DFT results

Task: estimate the DFT-HSE06 result for KCsCAs2 [Cm] (3/3 superlattice) (remark: doubtful).
Answer: electron band mass 1.24 mₑ